Calculated properties

At the BEEF-vdW on rev-vdW-DF2 geometries level, an ordered monolayer of the sulfonic acid C6H6O3S (R-SO3H → RSO3* + ½ H2, R = phenyl) on adsorbate-free Cu(100) surface (areal density 3.94 nm⁻², 2-molecule supercell) (remark: not checked against measurements) shows a reaction energy per molecule (from the uncoated surface and the gas, negative if favourable) of -1.33 eV and a work function of the uncoated surface of 4.74 eV.
According to HSE06, a defect pair of substitutional Ge on the Al site and substitutional Mg on the Al site (Ge$_\text{Al}$–Mg$_\text{Al}$) in alpha-alumina (ground-state configuration in each charge state) (remark: the pair may not be bound; not checked against measurements) has a change in formation energy at a hydrostatic volume change of -1.5% (charge -2, Fermi level at the valence band top) of 421 meV, a change in formation energy at a hydrostatic volume change of +1.5% (charge -2, Fermi level at the valence band top) of -418 meV, a change in formation energy at -2% biaxial strain in the (001) plane (charge -2, Fermi level at the valence band top) of 950 meV, a change in formation energy at +2% biaxial strain in the (001) plane (charge -2, Fermi level at the valence band top) of -1384 meV, a change in formation energy at -1% strain under uniaxial stress along [100] in the most favourable orientation (charge -2, Fermi level at the valence band top) of 144 meV and a change in formation energy at +1% strain under uniaxial stress along [100] in the most favourable orientation (charge -2, Fermi level at the valence band top) of -274 meV.
According to harmonic transition-state theory on RPBE//rev-vdW-DF2, the reaction Al(CH3CH(CH2)CH3)3* → Al(CH3CH(CH2)CH3)2* + CH3CH(CH2)CH3* on Al-terminated RuAl(100) precovered with 1.9 acac per nm² (1.61 nm² cell, acac: acetylacetonate) (remark: the barrier may be too high, as the path starts above the reactants' lowest state; any barrier to entering the layer is left out; only an estimate, as no saddle converged; may be too fast, as any rise to the separated fragments isn't counted) has a log10 of the reaction probability per collision from the gas (300 °C, if the layer doesn't block it) of -32.4.
According to HSE06, a defect pair of substitutional Cd on the Ga site and a native Ga interstitial (Cd$_\text{Ga}$–Ga$_\text{i}$) in hexagonal gallium nitride (charge +1, spin 1/2, about Cs symmetry, nucleus: N with 4 Ga at 1.94 to 1.95 Å, 4.88 Å from the atom with the most spin) (remark: this charge is never the stable one) has an isotropic ¹⁴N hyperfine coupling a of 3.71 MHz, an axial ¹⁴N hyperfine coupling b (A∥ = a + 2b) of 0.34 MHz, a net spin on the atom (in its Voronoi cell) of 0.007 electrons, a net s spin on the atom (in its PAW sphere) of 0.001 electrons and a net p spin on the atom (in its PAW sphere) of 0.004 electrons.
At the HSE06 on r²SCAN geometries level, a Ga atom (bonded to 4 O; 3.23 Å from the defect) at interstitial H (charge +1; as a hydroxyl; nearest metals Ga at 2.4 Å, Ga at 2.5 Å, In at 3.0 Å, Ga at 3.2 Å and Ga at 3.3 Å) in amorphous In-Ga mixed oxide with a molar In-to-Ga ratio of 1:2 (remark: such values missed their lab check; a learned potential made the glass; includes a lasting rearrangement of the glass) shows a quadrupole coupling C_Q of ⁷¹Ga of 17.7 MHz.
According to r²SCAN on r²SCAN+rVV10 geometries, a surface Ge atom (bonded to 3 Ge, and to Cl of the adsorbate; 0.6 Å below the adsorbate-free surface's top heavy atom; one of 4 alike) beside intact adsorbed MoOCl4 on bare Ge(100) slab with p(2×2) dimer buckling (adsorbate coverage of 0.78 per nm²) (remark: at best metastable, as a reacted form is lower) has a Bader charge of Ge (ground state) of 0.27 e, a Bader charge of Ge (with the core hole, counting its charge) of 0.05 e and a range of the initial-state Ge 3d5/2 shifts over the like atoms (highest less lowest) of 0.46 eV.
At the RPBE//rev-vdW-DF2 level, Ta(CH$_3$O)$_5$(NH$_2$)(ads) → Ta(CH$_3$O)$_5$(ads) + NH$_2$(ads) on ε-TaN(10$\bar{1}$1) (N termination) shows an activation barrier from the adsorbed reactant of 0.31 eV.
According to rev-vdW-DF2, MoCp(CO)2(NO) adsorbed on Mo(110) precovered with 9.1 CO per nm² (A = 1.75 nm²) (remark: an adsorbed state may be short-lived) has a net Bader charge on the adsorbate of -2.33 e, a work function change on adsorption of -0.60 eV and a highest harmonic wavenumber of the adsorbate of 3170 cm-1.
At the r²SCAN+rVV10 level, the band of the Si-O stretch of OH bonded to Si (mixed with the bend of OH bonded to Si; motion of the slab's own bonds; one mode per cell) at the reacting site before the step O-MoCl3(OH)* + H2O → O-MoCl2(OH)2* + HCl (earlier: MoCl5 binds at O-H and loses Cl as HCl, then H2O replaces the grafted group's Cl with OH, releasing HCl) on SiO$_2$(101) (α-cristobalite, 4.9 single silanols/nm²) (simulation cell of 1.6 nm²) (remark: such values missed their lab check in r2SCAN+rVV10) shows a harmonic wavenumber of 915 cm-1.
At the r2SCAN level, an O atom (bonded to 3 In and 1 Zn at 2.04 to 2.23 Å) in amorphous In-Ga-Zn-O (In:Ga:Zn = 3:2:1) (defect-free quenched configuration #6) (remark: such values missed their lab check; a learned potential made the glass) shows a quadrupole coupling C_Q of ¹⁷O of -2.14 MHz and a field-gradient asymmetry η of 0.38.
At the optB88-vdW//rev-vdW-DF2 level, CHCCHCCF$_2$ adsorbed on Al/Cu-terminated θ-CuAl$_2$(101) (remark: the same calculation in rev-vdW-DF2 missed its lab check) shows an adsorption energy (negative if bound) of -3.18 eV and a formation energy (against CH4(g), HF(g) and H2(g)) of 7.86 eV.
According to harmonic transition-state theory on rev-vdW-DF2, the reaction CH3C(O)CHCCH2* → CH3C(O)CHCCH* + H* on Sc/Si-terminated ScSi(010) (axes c < a < b) (remark: this method missed its lab check on barriers) has a log10 of the forward rate constant in s⁻¹ (200 °C) of 4.9, a log10 of the forward rate constant in s⁻¹ (300 °C) of 6.3, a log10 of the forward rate constant in s⁻¹ (400 °C) of 7.3, a log10 of the backward rate constant in s⁻¹ (300 °C, per site at unit coverages) of 5.1 and a log10 of the reaction probability per collision from the gas (300 °C) of 0.0.
At the DD-r²SCAN level, W on C's site in C [Fd-3m] (net spin 1 μB at charge +1 and 2 μB at charge 0) shows a transition level above valence band (+1/0) of 1.28 eV and a transition level below conduction band (+1/0) of 4.31 eV.
At the r²SCAN on HSE06 geometries level, a defect pair of substitutional Si on the Ge site and a vacancy on the Ge sublattice (Si$_\text{Ge}$–V$_\text{Ge}$) in rutile germanium dioxide [P4$_2$/mnm] (charge -2, spin 1, about C1 symmetry, nucleus: O with 1 Si at 1.80 Å and 2 Ge at 1.90 to 1.96 Å, 6.33 Å from the atom with the most spin) shows a quadrupole coupling eQVzz/h of ¹⁷O of 5.56 MHz and a net spin on the atom (in its Voronoi cell) of 0.131 electrons.
At the G0W0@r²SCAN + r²SCAN relaxation energies level, substitutional Pt on the Si site (Pt$_\text{Si}$) in hafnon (hafnium silicate) (remark: spin-orbit coupling matters here, and is left out; less sure for a partly filled d or f shell; the host's gap may be too narrow; not converged with the cell's size; not checked against measurements) shows a transition level above valence band (+2/+1) of 0.79 eV, a transition level above valence band (+1/0) of 2.04 eV, a transition level above valence band (0/-1) of 3.54 eV and a transition level above valence band (-1/-2) of 4.59 eV.
According to r²SCAN on r²SCAN+rVV10 geometries, an O atom (bonded to O, and to Si of the surface; O-O 1.51 Å, O-surface Si 1.76 Å) of intact adsorbed O2 on Si$_{0.5}$Ge$_{0.5}$(100)-(2×1) with the dangling bond of every dimer atom saturated by one Cl (adsorbate coverage of 0.82 per nm²) (remark: one random arrangement of the alloy; at best metastable, as a reacted form is lower; a bond of the surface opens; less sure, as electrons probably drifted into a level that the hole pulls down) has a Bader charge of O (with the core hole, counting its charge) of -0.54 e and an adsorbate's gain of Bader electrons with the core hole (which overstates the charge transfer) of 0.70.
According to HSE06 ΔSCF on r²SCAN geometries, a defect pair of substitutional La on the Zr site and substitutional P on the Si site (La$_\text{Zr}$–P$_\text{Si}$) in zirconium silicate [I4$_1$/amd] (charge -2, atom: P with 3 O at 1.56 to 1.58 Å and 1 Si at 2.30 Å, part of the defect) (remark: such values missed their lab check, which had only other elements) has a core-level P 2p binding-energy shift (relative to P on Si's site at charge +1) of -3.04 eV.
According to PW6B95-D3(BJ)//ωB97X-D3(BJ), the prereactive complex in the gas-phase abstraction reaction of Ga(CH$_3$)$_3$ with NH$_2$ forming Ga(CH$_2$)(CH$_3$)$_2$ and NH$_3$ (spin-1/2 state) (remark: not checked against measurements) has an enthalpy at 298 K relative to the separated reactants of -88.6 kJ/mol.
At the one-shot HSE06 on r²SCAN+rVV10 orbitals and geometries level, a freestanding (101)-oriented Hf$_{0.5}$Zr$_{0.5}$O$_2$ thin film 8 cation layers thick, cut from the ferroelectric orthorhombic Pca2_1 phase (slab with 3 additional O per side in a 37 Å² cell forming surface peroxide, c as the polar axis, Hf planes alternating with Zr planes) (remark: not checked against measurements; the bare film is only metastable) shows a change in ionisation energy from the bare film (from the bulk band edge, mean of both faces) of 1.48 eV.
At the HSE06 on r²SCAN geometries level, an O atom (bonded to 1 In and 2 Ga; 2.43 Å from the defect) at an O vacancy holding two H (charge +2; as one H on metal and a hydroxyl; the missing O was bonded to 2 Ga and 1 Zn; nearest metals Ga at 1.9 Å, Ga at 2.2 Å, Zn at 2.6 Å, Ga at 3.0 Å and Ga at 3.6 Å) in amorphous In-Ga-Zn-O (In:Ga:Zn = 1:4:1) (remark: such values missed their lab check; a learned potential made the glass) shows a quadrupole coupling C_Q of ¹⁷O of 5.05 MHz.
According to r²SCAN-D4/SMD//B3LYP-D4, low-k organosilicate cluster model Si(CH$_3$)$_2$O(SiH$_2$O)$_2$ (ring), Si-O bond of Si(CH$_3$)$_2$-O, aqueous cleavage by H$_3$PO$_4$ (direct reaction in 1 M etchant without forming an adduct, 3 extra explicit solvent waters) (remark: this method missed its lab check; the change with temperature is unreliable) has a log10 of the Eyring rate per bond in s⁻¹ (80 °C, 1 mol/L of etchant) of -2.6 and a log10 of the Eyring rate per bond in s⁻¹ (160 °C, 1 mol/L of etchant) of -1.7.
At the r²SCAN+rVV10 level, a lone N atom on free-standing graphene missing two adjacent carbon atoms (landing-site geometry) (remark: bonds of the sheet break open) shows a distance from the sheet's mid-plane of 0.00 Å, a Bader charge of N of -1.34 e, a magnetic moment in the PAW sphere of N of 0.06 μB, a shortest distance from the guest N to the sheet's C of 1.32 Å and a largest displacement of an atom of the sheet of 0.26 Å.
At the r²SCAN+rVV10 level, an F atom (bonded to Si of the surface; one of 3 alike) of reacted ClF3 (split into Cl (on Si) and 3 × F (on Si)) on hydrogen-terminated silicon (110) with one hydrogen atom on each outermost silicon atom (adsorbate coverage of 0.80 per nm²) (remark: other products may be lower) shows a bond length F-Si (to the surface) of 1.58 Å and a height above the adsorbate-free surface's top heavy atom of 2.8 Å.
According to rev-vdW-DF2, the decomposition of surface-bound COH to surface-bound CO and hydrogen adatom on Rh(100) (remark: this method missed its lab check) has an activation barrier from the adsorbed reactant of 0.95 eV.